We ran r2SCAN meta-GGA on CaCrO4 [I41/amd] (remark: without LO-TO splitting) and found that its highest Γ-point phonon frequency is 944 cm⁻¹.
When monoclinic C₄H₆CuO₆ [P2₁/c] is calculated with r2SCAN+rVV10, the copper phonon band centre is 207 cm⁻¹, the hydrogen phonon band centre is 1680 cm⁻¹, the carbon phonon band centre is 896 cm⁻¹ and the oxygen phonon band centre is 515 cm⁻¹.
When conduction-band electrons in monoclinic LaSiP₃ [P2₁/c] is calculated with r2SCAN + spin-orbit coupling (remark: The undoped crystal's own electrons and holes change the coefficient by 10 μV/K or more up to 10¹⁸ per cm³ at 900 K, and the second set's often at heavier doping and lower temperature too. Those values hang on the gap, and on giving electrons and holes the same relaxation time. r2SCAN usually makes a gap too narrow. HSE06 gives these bands a gap of 1.27 eV), the Seebeck coefficient (1e+18 cm⁻³ doping, 300 K) is -433 μV/K, the Seebeck coefficient (1e+19 cm⁻³ doping, 300 K) is -244 μV/K, the Seebeck coefficient (1e+20 cm⁻³ doping, 300 K) is -123 μV/K and the Seebeck coefficient (1e+21 cm⁻³ doping, 300 K) is -64 μV/K.
We ran r2SCAN meta-GGA on LaNiO2 [P4/mmm] and found that its minimum Ni–O interatomic distance is 1.98 angstrom and its minimum La–O interatomic distance is 2.59 angstrom.
We ran r2SCAN+rVV10 on tetragonal BeHgTe₂ [I4̄2d] (at T = 300 K) and found that its grain-interior phonon thermal conductivity parallel to a at 100 nm grain size is 1.0 W/m-K, its lattice thermal conductivity κ_L of an individual 100 nm crystallite along the b axis is 1.0 W/m-K and its κ_L ∥ c (within one 100 nm grain) is 0.69 W/m-K.
We ran r2SCAN meta-GGA on tetragonal copper cadmium germanium selenide and found that its root-mean-square displacement of Cu along one axis at 0 K is 0.055 angstrom, its root-mean-square displacement of Cd along one axis at 0 K is 0.047 angstrom, its root-mean-square displacement of Ge along one axis at 0 K is 0.041 angstrom and its root-mean-square displacement of Se along one axis at 0 K is 0.043 angstrom.
When rhombohedral ordered MgSe₀.₅S₀.₅ [R3̄m] is calculated with r2SCAN meta-GGA, the explicit (electron-phonon) part of the temperature derivative of the energy gap at 300 K is -0.40 meV/K, the electron-phonon zero-point renormalization of the band gap (fixed lattice) is -166 meV and the vibrational correction to the static bandgap at 300 K without lattice expansion is -232 meV.
We ran r2SCAN meta-GGA on InB5O8(OH)2 [C2] and found that its high-frequency dielectric constant ε_∞ is 2.97, its ε_0 − ε_∞ is 5.02, its real part of the refractive index is 1.72, its Δn is 0.053, its R (below E_g) is 0.071 and its electronic contribution to the polarizability is 13.6 Å³ per formula unit.
When orthorhombic silica (SiO₂) [Cmcm] is calculated with r2SCAN meta-GGA (remark: has imaginary modes), the most negative phonon frequency is -78 cm⁻¹, the max. phonon frequency is 1287 cm⁻¹ and the ω_LO,max at Γ is 1285 cm⁻¹.
We ran r2SCAN+rVV10 on MgGaAlTe4 [I-4] (at 300 K) and found that its phonon thermal conductivity is 4.8 W/m-K, its phonon thermal conductivity of the isotopically pure crystal is 4.9 W/m-K, its lattice thermal conductivity at a crystallite size of 100 nm is 2.7 W/m-K, its lattice component of thermal diffusivity is 3.9 mm²/s, its volumetric heat capacity at constant volume is 1.22 MJ/(m³ K) and its heat-capacity-weighted anharmonic linewidth-to-frequency ratio in percent is 0.88.
We ran r2SCAN meta-GGA on chalcopyrite BeSiP₂ (at T = 300 K) and found that its grain-interior phonon thermal conductivity parallel to a at 100 nm grain size is 32 W/m-K, its lattice thermal conductivity κ_L of an individual 100 nm crystallite along the b axis is 32 W/m-K and its κ_L ∥ c (within one 100 nm grain) is 29 W/m-K.
When tetragonal Al₅Pd₄Ti [P4/mmm] is calculated with r2SCAN meta-GGA, the u_rms of Ti along c at 298 K is 0.070 angstrom, the square root of the mean-square displacement (MSD) of Ti along an axis normal to c at 298 K is 0.072 angstrom, the u_rms of Pd along c at 298 K is 0.097 angstrom, the square root of the mean-square displacement (MSD) of Pd along an axis normal to c at 298 K is 0.084 angstrom, the u_rms of Al along c at 298 K is 0.079 angstrom and the square root of the mean-square displacement (MSD) of Al along an axis normal to c at 298 K is 0.080 angstrom.
We ran r2SCAN and r2SCAN+rVV10 on ZnBeTe2 [Pna21] and found that its n_a is 2.680, its n_b is 2.701 and its refractive index for polarisation parallel to the c-axis is 2.727.
When conduction-band electrons in rhombohedral AgBS₂ [R3c] is calculated with r2SCAN + spin-orbit coupling, the maximum PF/τ at 300 K is 14 ×10¹⁰ W/(m K² s), the maximum PF/τ at 600 K is 20 ×10¹⁰ W/(m K² s) and the maximum PF/τ at 900 K is 21 ×10¹⁰ W/(m K² s).
When electrons in Na2CrO4 [Cmcm] is calculated with HSE06 + spin-orbit coupling, the Seebeck coefficient (1e+18 cm⁻³ doping, 900 K) is -838 μV/K, the Seebeck coefficient (1e+19 cm⁻³ doping, 900 K) is -640 μV/K, the Seebeck coefficient (1e+20 cm⁻³ doping, 900 K) is -442 μV/K and the Seebeck coefficient (1e+21 cm⁻³ doping, 900 K) is -245 μV/K.
We ran r2SCAN + spin-orbit coupling on hole transport in triclinic strontium lithium nitridoaluminate (LiSrAl₃N₄) [P1̄] and found that its Seebeck coefficient (1e+18 cm⁻³ doping, 900 K) is 719 μV/K, its Seebeck coefficient (1e+19 cm⁻³ doping, 900 K) is 521 μV/K, its Seebeck coefficient (1e+20 cm⁻³ doping, 900 K) is 324 μV/K and its Seebeck coefficient (1e+21 cm⁻³ doping, 900 K) is 142 μV/K.
When monoclinic Y₂Si₄CN₆ [P2₁/c] is calculated with r2SCAN meta-GGA, the largest ω_LO among the polar modes is 1035 cm⁻¹.
We ran r2SCAN + spin-orbit coupling on hole transport in wurtzite cadmium selenide (remark: The undoped crystal's own electrons and holes change the coefficient by 10 μV/K or more up to 10¹⁸ per cm³ at 900 K, and the second set's often at heavier doping and lower temperature too. Those values hang on the gap, and on giving electrons and holes the same relaxation time. r2SCAN usually makes a gap too narrow. HSE06 gives these bands a gap of 1.45 eV) and found that its Seebeck coefficient (1e+18 cm⁻³ doping, 900 K) is 655 μV/K, its Seebeck coefficient (1e+19 cm⁻³ doping, 900 K) is 478 μV/K, its Seebeck coefficient (1e+20 cm⁻³ doping, 900 K) is 286 μV/K and its Seebeck coefficient (1e+21 cm⁻³ doping, 900 K) is 130 μV/K.
We ran HSE06 + spin-orbit coupling on YZnSn [P63/mmc] and found that its 300 K thermoelectric power (TEP) without doping is -12 μV/K, its 600 K thermoelectric power (TEP) without doping is -20 μV/K and its 900 K thermoelectric power (TEP) without doping is -26 μV/K.
We ran r2SCAN meta-GGA on monoclinic ordered CaSe₀.₂S₀.₈ [C2/m] and found that its root-mean-square displacement of Ca along one axis at 298 K is 0.090 angstrom, its root-mean-square displacement of Se along one axis at 298 K is 0.085 angstrom and its root-mean-square displacement of S along one axis at 298 K is 0.087 angstrom.
When tetragonal LiGeBO₄ [I4̄] is calculated with r2SCAN meta-GGA (remark: signs depend on the cell's orientation), the lattice contribution to the linear electro-optic coefficient r51 is -0.56 pm/V, the lattice contribution to the linear electro-optic coefficient r13 is -0.51 pm/V, the lattice contribution to the linear electro-optic coefficient r41 is -0.17 pm/V and the lattice contribution to the linear electro-optic coefficient r63 is -0.46 pm/V.
We ran r2SCAN meta-GGA on orthorhombic WLa₂O₆ [P2₁2₁2₁] (remark: signs depend on the cell's orientation) and found that its electronic contribution to the Pockels coefficient r41 is -0.02 pm/V, its electronic contribution to the Pockels coefficient r52 is -0.02 pm/V and its electronic contribution to the Pockels coefficient r63 is -0.02 pm/V.
We ran r2SCAN+rVV10 on Hg3ZnS4 [P-43m] (at 300 K) and found that its phonon frequency below which 50% of the heat is carried for a grain size of 100 nm is 40 cm⁻¹ and its phonon frequency below which 90% of the heat is carried for a grain size of 100 nm is 214 cm⁻¹.
We ran r2SCAN meta-GGA on monoclinic AlPd₂Ca₂ [C2/c] and found that its mean on-site interatomic force constant (IFC) for Ca is 62 N/m, its mean on-site interatomic force constant (IFC) for Pd is 86 N/m and its mean on-site interatomic force constant (IFC) for Al is 100 N/m.